hexagonal BaInBO3F2 (P-62c), Zn substitutional on B, 1 in 6 by SevenNet-0 (machine-learned potential) -> energy of substitution 5.80 eV
NiSbSe (P213) by DFT (PBEsol) -> formation energy -0.35 eV per atom
monoclinic Ta2NbVO10 (Pm) by DFT (PBEsol) -> cell volume per atom 16.4 A^3/atom
rhombohedral ordered NaTa0.5Nb0.5O3 (R-3) by DFT (PBE) -> cell volume per atom 12.2 A^3/atom